DFT results

Calculations on the gas-phase reaction TeHPh → Te + C6H6 with transition-state theory on PBE0-D3(BJ) (remark: not checked against measurements; the products need a change of spin) yield a base-10 logarithm of the high-pressure limiting rate constant (in s⁻¹) at 200 °C of -1.3, a base-10 logarithm of the high-pressure limiting rate constant (in s⁻¹) at 300 °C of 1.2 and a base-10 logarithm of the high-pressure limiting rate constant (in s⁻¹) at 400 °C of 2.9.

Calculations on the gas-phase reaction Sn(tBu)4 → SnH(tBu)3 + Me2C=CH2 with transition-state theory on ωB97M(2)//PBE0-D3(BJ) (remark: not checked against measurements) yield a base-10 logarithm of the high-pressure limiting rate constant (in s⁻¹) at 200 °C of -24.2, a base-10 logarithm of the high-pressure limiting rate constant (in s⁻¹) at 300 °C of -17.4 and a base-10 logarithm of the high-pressure limiting rate constant (in s⁻¹) at 400 °C of -12.6.

Calculations on the gas-phase reaction SnH3(vinyl) → SnH4 + C2H2 with transition-state theory on CCSD(T)//PBE0-D3(BJ) (remark: not checked against measurements) yield a base-10 logarithm of the high-pressure limiting rate constant (in s⁻¹) at 200 °C of -25.8, a base-10 logarithm of the high-pressure limiting rate constant (in s⁻¹) at 300 °C of -18.8 and a base-10 logarithm of the high-pressure limiting rate constant (in s⁻¹) at 400 °C of -13.9.

Calculations on the gas-phase reaction IrHF2 → IrF + HF with transition-state theory on ωB97M(2)//PBE0-D3(BJ) (remark: not checked against measurements; the saddle lies below the separated products; spin-orbit coupling is treated only roughly) yield a base-10 logarithm of the high-pressure limiting rate constant (in s⁻¹) at 200 °C of -7.0, a base-10 logarithm of the high-pressure limiting rate constant (in s⁻¹) at 300 °C of -3.0 and a base-10 logarithm of the high-pressure limiting rate constant (in s⁻¹) at 400 °C of -0.1.

With transition-state theory on ωB97M-V//PBE0-D3(BJ), we obtain for the gas-phase reaction InH2(vinyl) → InH + C2H4 (remark: not checked against measurements) a base-10 logarithm of the high-pressure limiting rate constant (in s⁻¹) at 200 °C of -12.5, a base-10 logarithm of the high-pressure limiting rate constant (in s⁻¹) at 300 °C of -8.0 and a base-10 logarithm of the high-pressure limiting rate constant (in s⁻¹) at 400 °C of -4.8.

With transition-state theory on CCSD(T)//PBE0-D3(BJ), we obtain for the gas-phase reaction InCl2(NHEt) → InHCl2 + HN=CHMe (remark: not checked against measurements) a base-10 logarithm of the high-pressure limiting rate constant (in s⁻¹) at 200 °C of -4.0, a base-10 logarithm of the high-pressure limiting rate constant (in s⁻¹) at 300 °C of -1.0 and a base-10 logarithm of the high-pressure limiting rate constant (in s⁻¹) at 400 °C of 1.1.

With transition-state theory on PBE0-D3(BJ), we obtain for the gas-phase reaction SiCl3(OMe) → SiHCl3 + HCHO (remark: not checked against measurements) a base-10 logarithm of the high-pressure limiting rate constant (in s⁻¹) at 200 °C of -23.7, a base-10 logarithm of the high-pressure limiting rate constant (in s⁻¹) at 300 °C of -17.3 and a base-10 logarithm of the high-pressure limiting rate constant (in s⁻¹) at 400 °C of -12.8.

With transition-state theory on ωB97M-V//PBE0-D3(BJ), we obtain for the gas-phase reaction HfCl3(NHiPr) → HfHCl3 + HN=CMe2 (remark: not checked against measurements; the saddle lies below the separated products) a base-10 logarithm of the high-pressure limiting rate constant (in s⁻¹) at 200 °C of -4.0, a base-10 logarithm of the high-pressure limiting rate constant (in s⁻¹) at 300 °C of -0.8 and a base-10 logarithm of the high-pressure limiting rate constant (in s⁻¹) at 400 °C of 1.3.

With transition-state theory on r2SCAN-D4//PBE0-D3(BJ), we obtain for the gas-phase reaction TaF4(NEt2) → TaHF4 + EtN=CHMe (remark: not checked against measurements; the saddle lies below the separated products) a base-10 logarithm of the high-pressure limiting rate constant (in s⁻¹) at 200 °C of -5.3, a base-10 logarithm of the high-pressure limiting rate constant (in s⁻¹) at 300 °C of -2.0 and a base-10 logarithm of the high-pressure limiting rate constant (in s⁻¹) at 400 °C of 0.3.

With transition-state theory on r2SCAN-D4//PBE0-D3(BJ), we obtain for the gas-phase reaction TiCl3(NHEt) → TiHCl3 + HN=CHMe (remark: not checked against measurements; the saddle lies below the separated products) a base-10 logarithm of the high-pressure limiting rate constant (in s⁻¹) at 200 °C of -8.1, a base-10 logarithm of the high-pressure limiting rate constant (in s⁻¹) at 300 °C of -4.4 and a base-10 logarithm of the high-pressure limiting rate constant (in s⁻¹) at 400 °C of -1.8.

With transition-state theory on ωB97M-V//PBE0-D3(BJ), we obtain for the gas-phase reaction Ca(OEt)2 → CaH(OEt) + MeCHO (remark: not checked against measurements; the saddle lies below the separated products) a base-10 logarithm of the high-pressure limiting rate constant (in s⁻¹) at 200 °C of -5.2, a base-10 logarithm of the high-pressure limiting rate constant (in s⁻¹) at 300 °C of -0.9 and a base-10 logarithm of the high-pressure limiting rate constant (in s⁻¹) at 400 °C of 2.1.

With transition-state theory on ωB97M-V//PBE0-D3(BJ), we obtain for the gas-phase reaction In(OtBu)3 → In(OH)(OtBu)2 + Me2C=CH2 (remark: not checked against measurements) a base-10 logarithm of the high-pressure limiting rate constant (in s⁻¹) at 200 °C of -13.0, a base-10 logarithm of the high-pressure limiting rate constant (in s⁻¹) at 300 °C of -8.1 and a base-10 logarithm of the high-pressure limiting rate constant (in s⁻¹) at 400 °C of -4.7.

With transition-state theory on ωB97M(2)//PBE0-D3(BJ), we obtain for the gas-phase reaction Si(NEt2)(OMe)3 → Si(NHEt)(OMe)3 + C2H4 (remark: not checked against measurements) a base-10 logarithm of the high-pressure limiting rate constant (in s⁻¹) at 200 °C of -19.0, a base-10 logarithm of the high-pressure limiting rate constant (in s⁻¹) at 300 °C of -13.4 and a base-10 logarithm of the high-pressure limiting rate constant (in s⁻¹) at 400 °C of -9.4.

Calculations on the gas-phase reaction GaCl2(OiPr) → GaHCl2 + Me2CO with transition-state theory on r2SCAN-D4//PBE0-D3(BJ) (remark: not checked against measurements) yield a base-10 logarithm of the high-pressure limiting rate constant (in s⁻¹) at 200 °C of 1.0, a base-10 logarithm of the high-pressure limiting rate constant (in s⁻¹) at 300 °C of 3.1 and a base-10 logarithm of the high-pressure limiting rate constant (in s⁻¹) at 400 °C of 4.6.

With transition-state theory on CCSD(T)//PBE0-D3(BJ), we obtain for the gas-phase reaction Mo(OMe)4 → MoH(OMe)3 + HCHO (remark: not checked against measurements; the saddle lies below the separated products; a ground state's spin is unsure; the products need a change of spin) a base-10 logarithm of the high-pressure limiting rate constant (in s⁻¹) at 200 °C of 4.0, a base-10 logarithm of the high-pressure limiting rate constant (in s⁻¹) at 300 °C of 5.6 and a base-10 logarithm of the high-pressure limiting rate constant (in s⁻¹) at 400 °C of 6.8.

Calculations on the gas-phase reaction BiH2(tBu) → BiH + isobutane with transition-state theory on ωB97M(2)//PBE0-D3(BJ) (remark: not checked against measurements; the products need a change of spin) yield a base-10 logarithm of the high-pressure limiting rate constant (in s⁻¹) at 200 °C of -2.9, a base-10 logarithm of the high-pressure limiting rate constant (in s⁻¹) at 300 °C of 0.0 and a base-10 logarithm of the high-pressure limiting rate constant (in s⁻¹) at 400 °C of 2.0.

Calculations on the gas-phase reaction Y(OiPr)3 → Y(OH)(OiPr)2 + propene with transition-state theory on ωB97M(2)//PBE0-D3(BJ) (remark: not checked against measurements) yield a base-10 logarithm of the high-pressure limiting rate constant (in s⁻¹) at 200 °C of -18.1, a base-10 logarithm of the high-pressure limiting rate constant (in s⁻¹) at 300 °C of -12.6 and a base-10 logarithm of the high-pressure limiting rate constant (in s⁻¹) at 400 °C of -8.8.

With transition-state theory on ωB97M-V//PBE0-D3(BJ), we obtain for the gas-phase reaction AsH2Cl → AsH + HCl (remark: not checked against measurements; spin-contaminated; the products need a change of spin) a base-10 logarithm of the high-pressure limiting rate constant (in s⁻¹) at 200 °C of -11.6, a base-10 logarithm of the high-pressure limiting rate constant (in s⁻¹) at 300 °C of -7.1 and a base-10 logarithm of the high-pressure limiting rate constant (in s⁻¹) at 400 °C of -3.9.

With transition-state theory on CCSD(T)//PBE0-D3(BJ), we obtain for the gas-phase reaction Si(iPr)(NMe2)3 → SiH(NMe2)3 + propene (remark: not checked against measurements) a base-10 logarithm of the high-pressure limiting rate constant (in s⁻¹) at 200 °C of -27.0, a base-10 logarithm of the high-pressure limiting rate constant (in s⁻¹) at 300 °C of -20.1 and a base-10 logarithm of the high-pressure limiting rate constant (in s⁻¹) at 400 °C of -15.2.

Calculations on the gas-phase reaction Sr(NEt2)2 → SrH(NEt2) + EtN=CHMe with transition-state theory on r2SCAN-D4//PBE0-D3(BJ) (remark: not checked against measurements; the saddle lies below the separated products) yield a base-10 logarithm of the high-pressure limiting rate constant (in s⁻¹) at 200 °C of 2.1, a base-10 logarithm of the high-pressure limiting rate constant (in s⁻¹) at 300 °C of 4.8 and a base-10 logarithm of the high-pressure limiting rate constant (in s⁻¹) at 400 °C of 6.1.

With transition-state theory on PBE0-D3(BJ), we obtain for the gas-phase reaction SiH(NMe2)3 → SiH2(NMe2)2 + MeN=CH2 (remark: not checked against measurements) a base-10 logarithm of the high-pressure limiting rate constant (in s⁻¹) at 200 °C of -20.8, a base-10 logarithm of the high-pressure limiting rate constant (in s⁻¹) at 300 °C of -14.8 and a base-10 logarithm of the high-pressure limiting rate constant (in s⁻¹) at 400 °C of -10.7.

Calculations on the gas-phase reaction Se(iBu)2 → SeH(iBu) + Me2C=CH2 with transition-state theory on r2SCAN-D4//PBE0-D3(BJ) (remark: not checked against measurements) yield a base-10 logarithm of the high-pressure limiting rate constant (in s⁻¹) at 200 °C of -13.6, a base-10 logarithm of the high-pressure limiting rate constant (in s⁻¹) at 300 °C of -8.7 and a base-10 logarithm of the high-pressure limiting rate constant (in s⁻¹) at 400 °C of -5.2.

Calculations on the gas-phase reaction GeH3(iBu) → GeH2 + isobutane with transition-state theory on ωB97M-V//PBE0-D3(BJ) (remark: not checked against measurements) yield a base-10 logarithm of the high-pressure limiting rate constant (in s⁻¹) at 200 °C of -14.3, a base-10 logarithm of the high-pressure limiting rate constant (in s⁻¹) at 300 °C of -9.5 and a base-10 logarithm of the high-pressure limiting rate constant (in s⁻¹) at 400 °C of -6.0.

With transition-state theory on ωB97M(2)//PBE0-D3(BJ), we obtain for the gas-phase reaction BH2F → BH + HF (remark: not checked against measurements; the saddle lies below the separated products) a base-10 logarithm of the high-pressure limiting rate constant (in s⁻¹) at 200 °C of -39.4, a base-10 logarithm of the high-pressure limiting rate constant (in s⁻¹) at 300 °C of -30.0 and a base-10 logarithm of the high-pressure limiting rate constant (in s⁻¹) at 400 °C of -23.4.

Calculations on the gas-phase reaction SiMe3(NEtMe) → SiMe3(NHMe) + C2H4 with transition-state theory on PBE0-D3(BJ) (remark: not checked against measurements) yield a base-10 logarithm of the high-pressure limiting rate constant (in s⁻¹) at 200 °C of -16.9, a base-10 logarithm of the high-pressure limiting rate constant (in s⁻¹) at 300 °C of -11.6 and a base-10 logarithm of the high-pressure limiting rate constant (in s⁻¹) at 400 °C of -7.9.

Calculations on the gas-phase reaction MoCpEt(CO)3 → MoCpH(CO)3 + C2H4 with transition-state theory on ωB97M(2)//PBE0-D3(BJ) (remark: not checked against measurements) yield a base-10 logarithm of the high-pressure limiting rate constant (in s⁻¹) at 200 °C of -9.3, a base-10 logarithm of the high-pressure limiting rate constant (in s⁻¹) at 300 °C of -5.2 and a base-10 logarithm of the high-pressure limiting rate constant (in s⁻¹) at 400 °C of -2.4.

Calculations on the gas-phase reaction As(NHtBu)3 → As(NH2)(NHtBu)2 + Me2C=CH2 with transition-state theory on CCSD(T)//PBE0-D3(BJ) (remark: not checked against measurements) yield a base-10 logarithm of the high-pressure limiting rate constant (in s⁻¹) at 200 °C of -17.8, a base-10 logarithm of the high-pressure limiting rate constant (in s⁻¹) at 300 °C of -12.3 and a base-10 logarithm of the high-pressure limiting rate constant (in s⁻¹) at 400 °C of -8.4.

With transition-state theory on PBE0-D3(BJ), we obtain for the gas-phase reaction HfCl3(NMe2) → HfHCl3 + MeN=CH2 (remark: not checked against measurements; the saddle lies below the separated products) a base-10 logarithm of the high-pressure limiting rate constant (in s⁻¹) at 200 °C of -8.5, a base-10 logarithm of the high-pressure limiting rate constant (in s⁻¹) at 300 °C of -4.7 and a base-10 logarithm of the high-pressure limiting rate constant (in s⁻¹) at 400 °C of -2.0.

With transition-state theory on ωB97M(2)//PBE0-D3(BJ), we obtain for the gas-phase reaction NbH(NMe2)4 → Nb(NMe2)3 + HNMe2 (remark: not checked against measurements; the saddle lies below the separated products; the products need a change of spin) a base-10 logarithm of the high-pressure limiting rate constant (in s⁻¹) at 200 °C of -4.2, a base-10 logarithm of the high-pressure limiting rate constant (in s⁻¹) at 300 °C of -1.2 and a base-10 logarithm of the high-pressure limiting rate constant (in s⁻¹) at 400 °C of 0.9.

Calculations on the gas-phase reaction B(NHtBu)3 → B(NH2)(NHtBu)2 + Me2C=CH2 with transition-state theory on r2SCAN-D4//PBE0-D3(BJ) (remark: not checked against measurements) yield a base-10 logarithm of the high-pressure limiting rate constant (in s⁻¹) at 200 °C of -17.5, a base-10 logarithm of the high-pressure limiting rate constant (in s⁻¹) at 300 °C of -12.1 and a base-10 logarithm of the high-pressure limiting rate constant (in s⁻¹) at 400 °C of -8.4.

With transition-state theory on CCSD(T)//PBE0-D3(BJ), we obtain for the gas-phase reaction Zr(NMe2)3(OEt) → Zr(NMe2)3(OH) + C2H4 (remark: not checked against measurements) a base-10 logarithm of the high-pressure limiting rate constant (in s⁻¹) at 200 °C of -18.0, a base-10 logarithm of the high-pressure limiting rate constant (in s⁻¹) at 300 °C of -12.5 and a base-10 logarithm of the high-pressure limiting rate constant (in s⁻¹) at 400 °C of -8.6.

Calculations on the gas-phase reaction SnMe3(OMe) → SnHMe3 + HCHO with transition-state theory on ωB97M(2)//PBE0-D3(BJ) (remark: not checked against measurements) yield a base-10 logarithm of the high-pressure limiting rate constant (in s⁻¹) at 200 °C of -11.9, a base-10 logarithm of the high-pressure limiting rate constant (in s⁻¹) at 300 °C of -7.5 and a base-10 logarithm of the high-pressure limiting rate constant (in s⁻¹) at 400 °C of -4.5.